{"compound": "carbon", "space_group": "Fd-3m", "system": "Te on a lattice site, defect charge of +2", "method": "r2SCAN", "interatomic separation r(Te-C) for the 4 C atoms closest to Te [Å]": 1.87, "force constant k of the Te–C stretch (4 nearest C atoms) [eV/Å²]": 33.2}